| compound | space group | system | method | remark | result |
|---|---|---|---|---|---|
| LaNi<sub>4</sub>Sb<sub>3</sub>O<sub>12</sub>(11-1) surface | P1 | - | r2SCAN+U+rVV10 | - | surface energy 1.36 J/m² |
| Y<sub>15</sub>NiGe<sub>16</sub>O<sub>56</sub> | Cm | - | HSE06 | - | calculated band gap 1.98 eV |
| NaSrHfNbO6 | F-43m | - | r2SCAN | - | formation energy -3.17 eV per atom |
| RbScSe2 | R-3m | As on Se's site | the study of a defect in DD-RSH-CAM (with r2SCAN+rVV10's lattice and size correction) | - | defect's donor level by DD-RSH-CAM, below the conduction-band bottom 1.89 eV; defect's acceptor level by DD-RSH-CAM, above the valence-band top 1.04 eV; defect's deepest level by DD-RSH-CAM, from the nearer band edge 1.04 eV |
| ZrCd | P4/nmm | - | r2SCAN | - | elongation of the equilibrium shape 1; flatness of the equilibrium shape 1.41; share of the equilibrium shape on its main form of face 28 %; mean surface energy of the equilibrium shape 1.27 J/m²; formation energy of a 5 nm particle 0.089 eV per atom; sphericity of the equilibrium shape 0.93 |
| Mg<sub>2</sub>HgSe<sub>3</sub> | Cc | - | HSE06 | - | calculated band gap 2.15 eV |
| SrSm<sub>2</sub>FeSe<sub>5</sub>(112) surface | I4/mcm | - | r2SCAN | on (112), C next to Fe, O to Fe and Sm | barrier to splitting gaseous CO2 in r2SCAN 1.304 eV; energy of CO2's fragments side by side in r2SCAN 0.88 eV; transition-state energy for splitting CO2 in r2SCAN 1.30 eV |
| HoInTe<sub>2</sub> | R-3m | - | the study of doping limits (r2SCAN+rVV10, against HSE06's band edges) | - | n-type doping limit below the conduction-band bottom 0.77 eV; p-type doping limit above the valence-band top -1.01 eV; higher doping limit 0.77 eV |